Calculated properties

one additional N atom incorporated in an amorphous Ta4N5 matrix, mean of the supercells, without zero-point correction | RPBE on rescaled r2SCAN geometries (remark: not checked against measurements; the glass itself settled at a site, which makes this unsure; a most stable site has a host atom moved to another place, and a lower one may have been missed; an unconverged hop may be higher; exchange with the host's own atoms wasn't searched, and may be easier; for H in metallic glasses such barriers are mostly above the measured ones; a learned potential made the glass) | activation energy for diffusion 3.45 eV
an extra F atom in amorphous Ti42Si8N50, in one cell, at the highest saddle of the easiest endless path, with nearby atoms Ti 2.01, Ti 2.03, Ti 2.07, N 2.30, Ti 2.49 Å away, without zero-point energy | PBEsol on rescaled r2SCAN geometries (remark: not checked against measurements; a most stable site has a host atom moved to another place, and a lower one may have been missed; for H in metallic glasses such barriers are mostly above the measured ones; a learned potential made the glass) | activation energy for diffusion 2.16 eV